DFT results

compound, space group, case, functional, remark, result
wurtzite AlN doped with 16.7% La on the cation sites, -, "ε = +3% (biaxial), (0001) film, Al₄₀La₈N₄₈ SQS supercell, collective wurtzite-to-wurtzite inversion via the layered-hexagonal geometry", r2SCAN, the same calculation in r2SCAN+rVV10 missed its lab check; real films switch at far lower fields, "intrinsic switching field from the maximum slope of the energy path, forward 26.6 MV/cm; intrinsic coercive field from the maximum slope of the switching path, backward 25.6 MV/cm"
"1,3-CHD(ads) on Ru(101̄5)", -, "chd: 1,3-cyclohexadiene", optB88-vdW//rev-vdW-DF2, the same calculation in rev-vdW-DF2 missed its lab check on binding energies, "harmonic-oscillator adsorption free energy at 10 Pa, 200 °C -1.65 eV; harmonic-oscillator adsorption free energy at 10 Pa, 300 °C -1.37 eV; harmonic-oscillator adsorption free energy at 10 Pa, 400 °C -1.10 eV"
single Cu adatom on Ni(111) with both in-plane lattice constants reduced by 1.5%, -, -, RPBE, the same calculation in r2SCAN+rVV10 missed its lab check on metal adatoms, adsorption energy referenced to the isolated gas-phase atom (negative if bound) -2.524 eV
surface reaction MoO₂Cl₂* + Al* ⟶ MoO₂Cl* + AlCl* on the Mo(111) slab, -, -, optB88-vdW//rev-vdW-DF2, this method puts whole depositions too far uphill, reaction energy with each species adsorbed separately -0.33 eV
diamond cubic silicon, Fd3̄m, "calcium interstitial defect (Caᵢ), lowest-energy structure taken separately for each charge", HSE06, -, "defect level E(+2/+1) − E_v, hydrostatic strain with ΔV/V₀ = -1.5% 0.870 eV; defect level E(+2/+1) − E_v, hydrostatic strain with ΔV/V₀ = +1.5% 0.922 eV; (+2/+1) transition level above the valence band maximum under -2% biaxial (001) in-plane strain, for the lowest-energy orientation 0.684 eV; (+2/+1) transition level above the valence band maximum under +2% biaxial (001) in-plane strain, for the lowest-energy orientation 0.638 eV; defect level E(+2/+1) − E_v in the most stable orientation, uniaxially stressed along [110] to -1% strain 0.798 eV; defect level E(+2/+1) − E_v in the most stable orientation, uniaxially stressed along [110] to +1% strain 0.829 eV"
amorphous InGaZnO_x (In/Ga/Zn molar ratio 3/1/1), -, "O atom (bonded to 2 In and 2 Zn; 3.61 Å from the defect) at an O vacancy holding two H (charge +2; as one H on metal and a hydroxyl; the missing O was bonded to 1 In and 3 Zn; nearest metals In at 2.0 Å, Zn at 2.1 Å, Zn at 2.3 Å, Zn at 2.8 Å and Zn at 3.1 Å)", HSE06 on r2SCAN geometries, such values missed their lab check; a learned potential made the glass, NQCC C_Q for ¹⁷O -1.46 MHz
"Al₀.₆₇Sc₀.₃₃N, layered hexagonal, buckling suppressed by constraint, B dopant on 8.33% of cation sites", -, "pinned to the wurtzite polymorph's (0001) surface mesh, biaxial in-plane strain of +2%, cation disorder from a single Al₂₈Sc₁₆B₄N₄₈ SQS", r2SCAN+rVV10, -, average Bader charge per Al atom 2.51 e; average Bader charge per Sc atom 1.87 e; average Bader charge per B atom 2.24 e; average Bader charge per N atom -2.27 e
"magnesium- and silicon-codoped wurtzite GaN, with 8.33% and 8.33% of cation sites occupied, respectively", -, "(0001) film, equibiaxial strain 0%, one SQS realization (Ga₄₀Mg₄Si₄N₄₈), single polarization domain", r2SCAN+rVV10, not checked against measurements, stiffness matrix element C11 353 GPa; stiffness matrix element C12 133 GPa; stiffness matrix element C13 98 GPa; stiffness matrix element C33 381 GPa; stiffness matrix element C44 95 GPa